Calculated properties

- non-crystalline InGaZnO4 formed by cooling at 3 kelvin per picosecond, O atom (bonded to 2 In and 1 Ga; 2.90 Å from the defect) at an O vacancy holding one H (charge +1; as H on metal; the missing O was bonded to 3 In and 1 Zn; nearest metals Zn at 2.0 Å, In at 2.0 Å, In at 2.7 Å, In at 3.1 Å and Ga at 3.3 Å): HSE06 on r2SCAN geometries (remark: such values missed their lab check; a learned potential made the glass) ¹⁷O quadrupolar coupling constant C_Q 6.05 MHz